First-principles data

Sn<sub>2</sub>Pb<sub>2</sub>SeS<sub>3</sub> (space group Cmmm) (-0.5% uniaxial strain parallel to [001]) was studied in r2SCAN+rVV10+SOC, where its energy relative to the unstrained structure equals 0.118 meV atom⁻¹ and its uniaxial stress (tension positive) equals -0.310 GPa.
Within MACE-MPA-0 (machine-learned potential), the niobium oxide NbO<sub>2</sub> (space group I4<sub>1</sub>/amd) (+3% (001) biaxial strain) is found to have an energy relative to the unstrained structure of 28.78 meV atom⁻¹ and an avg. in-plane stress (+ = tension) of 10.89 GPa.
Within CHGNet 0.3.0 (machine-learned potential), Cu2CdSnTe4 (space group I-42m) (+1% uniaxial strain along [110]) is found to have an energy relative to the unstrained structure of 0.065 meV atom⁻¹ and a uniaxial stress (tension positive) of 0.094 GPa.
L21 GaCo<sub>2</sub>Zr (+2% (001) biaxial strain) was studied in DFT-LDA (remark: doubtful), where its energy relative to the unstrained structure equals 6.333 meV atom⁻¹ and its avg. in-plane stress (+ = tension) equals 3.311 GPa.
SnHf<sub>2</sub>S<sub>4</sub>Se<sub>2</sub> (space group P3m1) (+0.75% (0001) biaxial strain) was studied in r2SCAN+rVV10, where its energy relative to the unstrained structure equals 1.267 meV atom⁻¹ and its avg. in-plane stress (+ = tension) equals 1.214 GPa.
Within r²SCAN, the lutetium copper oxide LuCuO<sub>2</sub> (space group R-3m) (uniaxial strain ∥ [1-100]: -2.4%, transverse dimensions constant) is found to have an energy relative to the unstrained structure of 6.155 meV atom⁻¹ and a uniaxial stress (tension positive) of -4.986 GPa.
LaFCl<sub>2</sub> (space group P6<sub>3</sub>/mmc) (+1.6% biaxial strain parallel to (0001), zero out-of-plane strain) was studied in SevenNet-l3i5+D3(BJ) (machine-learned potential), where its energy relative to the unstrained structure equals 5.530 meV atom⁻¹ and its avg. in-plane stress (+ = tension) equals 2.238 GPa.
A sheet of SnGeBi4Se8 (+4% biaxial strain in its plane) was studied in rev-vdW-DF2, where its energy relative to the unstrained structure equals 20.83 meV atom⁻¹ and its average in-plane stress σ<sub>2D</sub> (+ tensile, − compressive) equals 3.790 N/m.
Within rev-vdW-DF2, beta-InSe (under +2.4% shear between [1-100] and [11-20]) is found to have an energy relative to the unstrained structure of 1.124 meV atom⁻¹ and a τ of 0.501 GPa.
Ir2NiCu2Al5 (space group Cm) (-3% biaxial strain in the (010) plane) was studied in PET-OMAD-S (machine-learned potential), where its energy relative to the unstrained structure equals 24.05 meV atom⁻¹ and its avg. in-plane stress (+ = tension) equals -9.797 GPa.
Mn3Sn2 (space group Pnma) (-0.75% biaxial strain in the (001) plane) was studied in HSE12 (remark: doubtful), where its energy relative to the unstrained structure equals 1.072 meV atom⁻¹ and its avg. in-plane stress (+ = tension) equals -0.994 GPa.
Within GFN1-xTB (tight binding), the tin germanide SnGe (space group C2/m) (-0.8% (001) biaxial strain) is found to have an energy relative to the unstrained structure of 0.994 meV atom⁻¹ and an avg. in-plane stress (+ = tension) of -0.757 GPa.
Within PET-MAD-S 1.6+D3(BJ) (machine-learned potential), Zr2PtS6 (space group P-31m) (-1% biaxial strain in the (0001) plane) is found to have an energy relative to the unstrained structure of 1.650 meV atom⁻¹ and an avg. in-plane stress (+ = tension) of -1.230 GPa.
Within BLYP, AgCd2GaSe4 (space group Cm) (+1% biaxial strain in the (010) plane) is found to have an energy relative to the unstrained structure of 1.117 meV atom⁻¹ and an avg. in-plane stress (+ = tension) of 0.603 GPa.
ScBaB<sub>2</sub>O<sub>6</sub> (space group R-3) (+2% uniaxial strain parallel to [1-100]) was studied in SevenNet-0 (machine-learned potential), where its energy relative to the unstrained structure equals 1.540 meV atom⁻¹ and its uniaxial stress (tension positive) equals 1.851 GPa.
the calcium iron lead carbide Ca<sub>2</sub>Fe<sub>2</sub>Pb<sub>2</sub>C (space group C2/m) (-4.5% (001) biaxial strain) was studied in PET-OMAD-S (machine-learned potential), where its energy relative to the unstrained structure equals 13.47 meV atom⁻¹ and its avg. in-plane stress (+ = tension) equals -2.242 GPa.
the niobium boride Nb<sub>5</sub>B<sub>6</sub> (space group Cmmm) (+1.5% uniaxial strain parallel to [010]) was studied in CHGNet 0.3.0 (machine-learned potential), where its energy relative to the unstrained structure equals 1.266 meV atom⁻¹ and its uniaxial stress (tension positive) equals 2.361 GPa.
Within N12, the Sc-Co-Pd compound Sc<sub>5</sub>Co<sub>4</sub>Pd (space group P4/mmm) (-3% (001) biaxial strain) (remark: doubtful) is found to have an energy relative to the unstrained structure of 19.57 meV atom⁻¹.
Ga<sub>4</sub>AlNP<sub>4</sub> (space group R3m) (-3% (0001) biaxial strain) was studied in PET-OMat-S (machine-learned potential), where its energy relative to the unstrained structure equals 20.96 meV atom⁻¹ and its avg. in-plane stress (+ = tension) equals -6.208 GPa.
Within PET-OMat-S (machine-learned potential), the Co-Al compound Co<sub>5</sub>Al<sub>6</sub> (space group Immm) (+0.8% uniaxial strain parallel to [100]) is found to have an energy relative to the unstrained structure of 0.682 meV atom⁻¹ and a uniaxial stress (tension positive) of 2.170 GPa.
the iron cobalt nitride Fe<sub>4</sub>Co<sub>4</sub>N (space group I4/mmm) (under +3.6% shear between [110] and [001]) was studied in MACE-MPA-0 (machine-learned potential), where its energy relative to the unstrained structure equals 5.723 meV atom⁻¹ and its τ equals 4.641 GPa.
pyrochlore Ta<sub>2</sub>Ca<sub>2</sub>O<sub>7</sub> (-0.8% uniaxial strain parallel to [111]) was studied in PET-MAD-S 1.6 (machine-learned potential), where its energy relative to the unstrained structure equals 0.694 meV atom⁻¹ and its uniaxial stress (tension positive) equals -2.175 GPa.
the Fe-Co-In compound FeCo<sub>4</sub>In<sub>5</sub> (space group P4/mmm) (+0.8% uniaxial strain parallel to [110]) was studied in SevenNet-l3i5 (machine-learned potential), where its energy relative to the unstrained structure equals 0.226 meV atom⁻¹ and its uniaxial stress (tension positive) equals 0.605 GPa.
Within MEAM (force field), the Pd-Cu compound Pd<sub>3</sub>Cu<sub>7</sub> (space group C2/m) (-1.2% uniaxial strain parallel to [001]) is found to have an energy relative to the unstrained structure of 0.850 meV atom⁻¹ and a uniaxial stress (tension positive) of -1.922 GPa.
Within PET-OMAD-S (machine-learned potential), the lanthanum indium oxide La<sub>2</sub>InO<sub>2</sub> (space group I4/mmm) (-1.6% (001) biaxial strain) is found to have an energy relative to the unstrained structure of 3.959 meV atom⁻¹ and an avg. in-plane stress (+ = tension) of -1.247 GPa.
Within PET-OMAD-S (machine-learned potential), TaW3 (space group Immm) (+3% biaxial strain in the (100) plane) is found to have an energy relative to the unstrained structure of 35.48 meV atom⁻¹ and an avg. in-plane stress (+ = tension) of 11.90 GPa.
the yttrium bismuth oxide Y<sub>2</sub>BiO<sub>2</sub> (space group I4/mmm) (uniaxial strain ∥ [100]: +3.6%, transverse dimensions constant) was studied in MACE-MPA-0 (machine-learned potential), where its energy relative to the unstrained structure equals 8.713 meV atom⁻¹ and its uniaxial stress (tension positive) equals 3.685 GPa.
Within GGA-PBEsol, Ga<sub>4</sub>InP<sub>4</sub>Sb (space group Imm2) (+2% biaxial strain parallel to (001), zero out-of-plane strain) is found to have an energy relative to the unstrained structure of 8.295 meV atom⁻¹ and an avg. in-plane stress (+ = tension) of 2.968 GPa.
Within PET-MAD-S 1.6 (machine-learned potential), rock-salt CdTe (+1.5% biaxial strain parallel to (111), zero out-of-plane strain) is found to have an energy relative to the unstrained structure of 4.414 meV atom⁻¹ and an avg. in-plane stress (+ = tension) of 1.626 GPa.
Within MACE-MPA-0 (machine-learned potential), Nb3WSi2C6 (space group P3m1) (+1.5% shear strain between [11-20] and [0001]) is found to have an energy relative to the unstrained structure of 0.171 meV atom⁻¹ and a τ of 0.300 GPa.
Within PET-OMAD-S (machine-learned potential), Pt4CoCuAl6 (space group I4/mmm) (-1% biaxial strain in the (001) plane) is found to have an energy relative to the unstrained structure of 0.875 meV atom⁻¹ and an avg. in-plane stress (+ = tension) of -0.952 GPa.
SnGe3Si6 (space group Imm2) (+1.5% shear strain between [001] and [010]) was studied in MACE-MPA-0 (machine-learned potential), where its energy relative to the unstrained structure equals 0.606 meV atom⁻¹ and its τ equals 0.578 GPa.